Crystal; System; Functional; Remark; Quadrupole coupling C_Q of ⁷¹Ga [MHz]; Field-gradient asymmetry η
low-density non-crystalline InGaZnO4 (mass density 4.75 g/cm³); Ga atom (bonded to 4 O at 1.79 to 1.95 Å), defect-free, quenched sample 4; r2SCAN; "such values missed their lab check; a learned potential made the glass"; -20.6; 0.73